Calculated properties

TaNbCN in P-3m1, same cell size and shape as TaMoCN by HSE06 => density of states within about 0.2 eV of the Fermi energy 0.379 states/eV per atom
Ca2PbBr6 in C2/m by LDA (remark: doubtful: it includes the strain energy of another functional's geometry) => formation energy per atom -2.0 eV per atom
Li2HfCl6 in R-3, under uniaxial strain of -1% in the [11-20] direction by rVV10 => strain energy E_s 0.310 meV/atom, σ (uniaxial, tension positive) -0.448 GPa
Mo4Se3 in R-3m, same cell size and shape as Bi4Se3 by r2SCAN => computed E_gap 0.0 eV
Cd7Se4Te3 in R3m by MACE-MPA-0 (machine-learned potential) => formation energy per atom -0.4 eV per atom
SrZnOS in P63mc by BLYP (remark: doubtful: it includes the strain energy of another functional's geometry) => formation energy per atom -2.0 eV per atom
CaNiGa6 in P4/mmm, same cell size and shape as CaAuGa6 by optB86b-vdW => density of states within about 0.2 eV of the Fermi energy 0.389 states/eV per atom
Ba4CaSe5 in R-3m by r2SCANh => computed lowest direct bandgap 3.207 eV
LiCu2SbS4 in I-42m by r2SCAN => formation energy per atom -0.6 eV per atom
wurtzite-derived Mg2PN3, under uniaxial strain of +0.5% in the [001] direction by r2SCAN+D3(BJ) (remark: without LO-TO splitting) => highest phonon wavenumber at q = 0 (without LO–TO splitting) 1014 cm⁻¹
TiNbNi8Ga2 in P-1 by PET-OMat-S (machine-learned potential) => Voigt–Reuss–Hill shear modulus 59.28 GPa, Young's modulus E in the Hill approximation 159.8 GPa, maximum zone-centre vibrational frequency of the computational cell 313.7 cm⁻¹, mixing energy relative to TiNi4Ga and NbNi4Ga in the C2/m structure 1.029 meV/atom, Hill-averaged Poisson ratio 0.348, longitudinal sound velocity v_l (polycrystalline) 5.488 km s⁻¹
InGaAl2N4 in I-42m, +2.4% biaxial strain in the (001) plane by r2SCAN (remark: without LO-TO splitting) => highest phonon wavenumber at q = 0 (without LO–TO splitting) 664 cm⁻¹
Li2SnI4 in C2/m by r2SCAN => direction-averaged hole mass m_h (harmonic mean) 0.748 mₑ
HfSnO4 in Pnc2 by MACE-MPA-0 (machine-learned potential) => mixing energy relative to SnO2 and HfO2 in the Pbcn structure 30.80 meV/atom
WRh3 in P63/mmc by AM05+SOC (remark: doubtful: it includes the strain energy of another functional's geometry) => formation energy per atom -0.3 eV per atom
CuInTe2 in R3m by PET-OMAD-S (machine-learned potential) (remark: without LO-TO splitting) => highest phonon wavenumber at q = 0 (without LO–TO splitting) 192 cm⁻¹